Calculated properties

Compound & Symmetry & Case & Functional & Bond length r(H–O) in the defect centre [Å] & d(H···O) from the defect H to the closest acceptor it faces [Å] \\
\hline
hafnium zirconium oxide HfZrO$_4$ & Pc & H$_{\mathrm{i}}$–W$_{\mathrm{Hf}}$, polar orthorhombic phase, alternating Hf and Zr (001) layers, charge state +1, C1 symmetry & RPBE at r2SCAN's lattice & 0.981 & 1.996 \\